formula & space group & method & result \\
\hline
Tutton's salt Tl2Fe(SO4)2·6H2O & - & r²SCAN+U & B/G ratio 3.15; longitudinal sound velocity v_L 3.24 km s⁻¹; shear wave velocity 1.53 km s⁻¹; mean sound speed 1.72 km s⁻¹; Debye temperature θ_D 230 K; minimum lattice contribution to the thermal conductivity 0.71 W/m-K \\
PtC8H12S4 & P-1 & r²SCAN+rVV10 shifted to the HSE06 gap & index of refraction at 589 nm along a principal axis tilted 34° from b 0.10; index of refraction at 589 nm along a principal axis tilted 59° from b 1.64; refractive index for 589 nm light polarised at an angle of 14° to the a-axis 2.29 \\
Cd3CaRb4Br12 & Im-3m, cubic & r²SCAN+rVV10 & conduction-band density-of-states effective mass 0.28 m_e; 300 K effective density of conduction-band states N_C 3.8e+18 cm⁻³; energy offset of the second conduction band from the first 2.35 eV; m_h* 1.3 m_e; DOS effective mass m*_DOS (holes) 1.3 m_e; valence-band effective DOS at 300 K 3.8e+19 cm⁻³ \\
BiAu6Pd2 & C2/m, monoclinic & r2SCAN & ρλ product along the least favorable axis 19.7 ×10⁻¹⁶ Ω m² \\